DFT results

Calculations on the polar Pca2₁ phase of HfO2 with 6.25 cat.% Na and compensating vacancies on 4.69% of O sites (stress-free, one quasi-random Hf30Na2O61 cell) with r2SCAN+rVV10 (remark: not checked against measurements) yield an isotropic aggregate bulk modulus, (K_V + K_R)/2 of 201 GPa and a G_H of 91 GPa.
Calculations on polar Pca2₁ HfO2 with cation-site fractions of 3.12% Sc and 3.12% P (stress-free, one quasi-random Hf30ScPO64 cell) with HSE06 hybrid DFT (remark: not checked against measurements) yield an isotropic aggregate bulk modulus, (K_V + K_R)/2 of 197 GPa and a G_H of 103 GPa.
Calculations on polar Pca2₁ HfO2 with cation-site fractions of 3.12% Mg and 6.25% Ta (stress-free, one quasi-random Hf29Ta2MgO64 cell) with r2SCAN+rVV10 (remark: not checked against measurements) yield an isotropic aggregate bulk modulus, (K_V + K_R)/2 of 222 GPa and a G_H of 118 GPa.
Calculations on monoclinic P21/c ZrO2 with 6.25% cation-site Ho doping and 1.56% of O sites vacant for charge compensation (stress-free, one quasi-random Zr30Ho2O63 cell) with r2SCAN+rVV10 (remark: not checked against measurements) yield an isotropic aggregate bulk modulus, (K_V + K_R)/2 of 181 GPa and a G_H of 87 GPa.